Calculated properties

Compound; Space group; System; Method; Remark; Impurity–vacancy binding energy (positive if attractive) [eV]
titanium nitride; Fm-3m; Ga diffusing by the vacancy mechanism, substitutional on the N site, paired with V_N; PBEsol on r²SCAN geometries; not checked against measurements; 0.06
ScAl; Pm-3m; Os migration by the vacancy mechanism, on Al's site, paired with a vacancy of Al; optB86b-vdW on r²SCAN geometries; not checked against measurements; 0.15